Q: What does rev-vdW-DF2 give for the neutral Pb vacancy (VPb) (site 3 of 5) in monoclinic ordered PbSe0.375Te0.625 (P2/m) (32 atoms per supercell, pure elements as reference)?
A: The defect formation energy is 2.26 eV.

Task: estimate the DFT-r2SCAN result for the neutral S vacancy (VS) (site 2 of 3) in a sheet of Hf2PtS3Se3 (27 atoms per supercell, pure elements as reference).
Answer: defect formation energy 1.96 eV

Task: estimate the r2SCAN+D3(BJ)-ATM result for neutral antisite Se on the S sublattice (SeS) (site 7 of 7) in trigonal TaSn3S7Se (P3m1) (36 atoms per supercell, pure elements as reference).
Answer: defect formation energy 0.31 eV

Task: estimate the DFT-PBEsol result for the neutral Zn vacancy (VZn) (site 1 of 2) in orthorhombic Sr2AuZn3 (Fmmm) (36 atoms per supercell, pure elements as reference).
Answer: defect formation energy 0.64 eV

Task: estimate the BEEF-vdW result for neutral antisite Cu on the Ta sublattice (CuTa) (8-fold site) in orthorhombic Ta3Ru4Cu (Pmmm) (32 atoms per supercell, pure elements as reference) (remark: doubtful: it includes the strain energy of another functional's geometry).
Answer: defect formation energy 0.63 eV

Q: What does BEEF-vdW give for the neutral Sr vacancy (VSr) in tetragonal SrRuCoAs2 (I-4m2) (25 atoms per supercell, pure elements as reference)?
A: The defect formation energy is 2.24 eV.

Task: estimate the DFT-PBEsol result for neutral antisite Si on the Co sublattice (SiCo) (site 2 of 2) in orthorhombic RuCo3Si8 (Fmmm) (24 atoms per supercell, pure elements as reference).
Answer: defect formation energy 1.83 eV

Task: estimate the DFT-HSE06 result for the neutral Sc vacancy (VSc) in tetragonal Sc2CuAl (P4/mmm) (32 atoms per supercell, pure elements as reference) (remark: doubtful: it includes the strain energy of another functional's geometry).
Answer: defect formation energy 1.85 eV